{"compound": "a free-standing (0001) film of 2 cation layers cut from wurtzite (P63mc) AlN", "system": "2×2 cell, with 3 × (F⁻ added on the positive face and H⁺ added on the negative face) per 33 Å² cell", "method": "r2SCAN+rVV10", "remark": "not checked against measurements", "surface stress along the 6.20 Å cell edge (tensile positive) [N/m]": 1.50, "surface stress σs perpendicular to the 6.20 Å cell vector (negative if compressive) [N/m]": -0.26, "shear surface stress abs(f12) (axis 1 along the 6.20 Å lattice vector) [N/m]": 0.03}